DFT results

## V_O + 2 H near the amorphous SiO<sub>2</sub>/amorphous InGaZnO<sub>4</sub> interface, model 2, in the amorphous SiO<sub>2</sub>, 1.7 Å away from interface 1
r2SCAN results
remark: one site in one model; not checked against measurements
binding energy (positive if bound) relative to 2 separate atoms of interstitial H 5.0 Å into the amorphous SiO2 (Fermi level at the CBM of amorphous InGaZnO4): 2.17 eV